Calculated properties

Ni4SnSb (space group P4mm) (+4.5% shear strain between [001] and [110]) was studied in LDA, where its density of electronic states g(E) within roughly 0.2 eV on either side of the Fermi level equals 0.701 states/eV per atom.
WNi8 (space group I4/mmm) (+2.4% uniaxial strain along [100]) was studied in N12, where its volume per atom equals 11 Å³ per atom.
Within r²SCAN, Ti3Pt2NiSi3 (space group Cc) is found to have a harmonic average of the effective mass of holes over crystal directions of 0.869 m_e and a ΔE relative to the Imm2 configuration of 0.189 meV per atom.
Within rev-vdW-DF2, Ca₂TeCl₂ (space group P3̄m1, No. 164) is found to have an average electron effective mass of 0.55 m_e.